* cubic HfAg₃S₄ (P4̄3m), neutral Hf vacancy defect, cell size N_atoms = 32: r2SCAN+SOC density of states within about 0.4 eV of the Fermi level 0.699 states/eV per atom
* tetragonal MoPtNi₂ (I4̄m2): DFT (PBEsol) (remark: without LO-TO splitting) highest zone-center phonon frequency 251 cm⁻¹
* orthorhombic V₂TiMoO₈ (010) surface (Cmm2), 9.9 Å thick film: r2SCAN+rVV10 work function 5.04 eV
* brownmillerite Ca₂Al₂O₅, substitutional P impurity at the O site (site 3 of 3), site fraction 1/20: DD-PBE0 calculated gap between filled and empty levels 2.959 eV, net spin moment of the cell 1 μB, largest spin moment on one atom 0.392 μB
* Al2AsSb (P3m1), neutral Sb vacancy (site 1 of 2), 32-atom cell, from the pure elements: PET-OMat-S (machine-learned potential) formation energy 2.97 eV
* tetragonal Y₃PdCu₂ (P4/mmm), neutral Cu vacancy defect, cell size N_atoms = 24: hybrid DFT (HSE06) density of states within about 0.4 eV of the Fermi level 0.626 states/eV per atom
* monoclinic OsRuP₄ (110) surface (P2/m), 12.6 Å thick film: hybrid DFT (HSE06) (remark: doubtful: it includes the strain energy of another functional's geometry) surface energy 1.89 J/m²
* cubic VCrMnGe (110) surface (F4̄3m), 6.1 Å thick film: r2SCAN+rVV10 (remark: doubtful: it includes the strain energy of another functional's geometry) surface energy 2.02 J/m²
* ZrO₂, slab model of the (110) surface, ca. 7 Å thick, outermost oxygen exchanged for sulfur: mBEEF electron affinity 4.15 eV
* Y2C, (001) film, about 8 Å thick, with Lu for the outermost Y: DFT (PBEsol) mean distance to the nearest neighbour 2.357 Å, height between the outermost atoms 5.025 Å, distance from a replaced site to the nearest atom of the rest of the film 2.325 Å
* orthorhombic Sc₅Ge₃ (Fmmm), substitutional Mo impurity at the Sc site (14-fold site), site fraction 1/20: DFT (PBEsol) substitution energy 0.80 eV
* Y2MnPt3Al4 (P-4m2), neutral Al vacancy (site 2 of 3), 30-atom cell: DFT (r2SCAN) mean outward shift of the defect site's first shell of neighbours -0.137 Å, largest shift of a host atom 0.143 Å